Computed values

- CHOH on Mo(110) with 4.5 preadsorbed N(CH3)2 per nm², 1.12 nm² cell: rev-vdW-DF2 (remark: this method missed its lab check on clean surfaces) E_form (ref. CH4(g), H2O(g), H2(g)) 1.24 eV
- amorphous SiO2 with 4.1 OH per nm², O atom (in CH5OSi; bonded to H and Si; accepting an H bond from O) of the adsorbed product of the step O-SiHMe(OEt)* + H2O → O-SiHMe(OH)* + EtOH (earlier: SiHMe(OEt)2 binds at O-H and loses OEt as EtOH), coverage 0.69 per nm²: r²SCAN+rVV10 (remark: one small patch, and a learned potential made the glass; the surface is metastable, as it has a lower form; the product may have lower forms) oxygen–hydrogen bond length 0.96 Å, oxygen–silicon bond length 1.66 Å, H···A hydrogen-bond length (accepted from O) 1.73 Å, height above the topmost non-hydrogen atom of the adsorbate-free surface -0.7 Å
- Si–N scission of a water-solvated silicon nitride cluster (SiF3-NHSiF3) by HF in combination with the H3O⁺ cation, 3 further explicit waters, etchant at 1 mol/L, its parts already together, associative path: ωB97M-V/SMD//B3LYP-D4 (remark: this method missed its lab check; rough, as its top isn't a saddle; ωB97M-V's Si-N barriers are far below those from measured etch rates) electronic part (gas phase) of the Gibbs activation barrier at 25 °C -9.7 kJ/mol, solvation contribution to the Gibbs free energy of activation (implicit solvent, 25 °C) -21.2 kJ/mol, ΔZPE‡ at 25 °C 9.3 kJ/mol, thermal enthalpy contribution to ΔG‡ at 25 °C 4.8 kJ/mol, entropic barrier −TΔS‡ at 25 °C 45.5 kJ/mol
- H2O2 oxidation of the Si–H bond of the Si model cluster SiH(SiH3)2–H in water, 6 further explicit waters, etchant at 1 mol/L, multistep oxidation: ωB97M-V/SMD//B3LYP-D4 (remark: this method missed its lab check) ΔG‡(25 °C, largest rise from reactants or any earlier minimum) 145.4 kJ/mol, log10 k (Eyring, per bond, k in s⁻¹, 25 °C, 1 M etchant) -12.7, log_10 of the per-bond second-order Eyring rate constant (M⁻¹ s⁻¹) at 25 °C in the dilute limit -12.7